Simulation summary

interstitial O at the asymmetric 48.9° Σ51 (1 -4 0)/(-10 -2 7) grain boundary in bcc Mo, stability rank 115 (of 121 sites, from the most stable down) by ML interatomic potential, 0.81 solute atoms per nm² of area; PBEsol + Landauer transport (remark: the same calculation in r2SCAN missed its lab check on pure metals' clean boundaries); specific resistance added to the clean boundary's 0.028 fΩ m²; specific resistance 1.01 fΩ m²; mean electron reflection probability (incident from the (1 -4 0) grain) 57.0 %; mean electron reflection probability (incident from the (-10 -2 7) grain) 54.8 %; Landauer conductance per area 0.5530 ×10¹⁵ S/m²
interstitial carbon impurity at the asymmetric Σ75 (3 -4 0)/(2 -11 10) grain boundary with 52.2° misorientation in NiAl (CsCl structure), stability rank 77 (of 108 sites, from the most stable down) by ML interatomic potential, 0.81 solute atoms per nm² of area; r2SCAN + Landauer transport (remark: this method missed its lab check on pure metals' clean boundaries; may depend on the cell's size; may not be converged); specific resistance added to the clean boundary's 0.141 fΩ m²; specific resistance 0.864 fΩ m²; mean electron reflection probability (incident from the (3 -4 0) grain) 46.8 %; mean electron reflection probability (incident from the (2 -11 10) grain) 47.3 %; Landauer conductance per area 0.5453 ×10¹⁵ S/m²
Cl at the Σ = 9 (114)[1-10] symmetric tilt grain boundary in fcc Cu, replacing Cu, 0.92 solute atoms per nm²; r2SCAN + Landauer transport (remark: this method missed its lab check on pure metals' clean boundaries; a lower structure may exist; may not be converged; the boundary changed form in its last relaxation); specific resistance added to the clean boundary's 0.13 fΩ m²; specific resistance 0.248 fΩ m²; mean electron reflection probability 21.9 %; Landauer conductance per area 0.8843 ×10¹⁵ S/m²
Si at the (20-21)[1-210] symmetric tilt grain boundary in hcp Ru, substituting for Ru, 1.39 solute atoms per nm²; r2SCAN + Landauer transport (remark: this method missed its lab check on pure metals' clean boundaries; may not be converged); specific resistance added to the clean boundary's 0.057 fΩ m²; specific resistance 0.524 fΩ m²; mean electron reflection probability 44.0 %; Landauer conductance per area 0.8407 ×10¹⁵ S/m²